Calculated properties

an isolated slab of 8 cation layers cut parallel to the (-201) plane of β-Ga2O3 (space group C2/m) (Miller indices referred to a 12.2 × 3.0 × 5.8 Å cell, clean surface) was studied in r²SCAN+rVV10 (remark: not checked against measurements), where its surface stress σs parallel to the 3.04 Å side of the cell (+ tensile, − compressive) equals -2.67 N/m, its surface stress perpendicular to the 3.04 Å cell edge (tensile positive) equals -2.24 N/m and its surface shear stress magnitude along the 3.04 Å cell vector equals 0.01 N/m.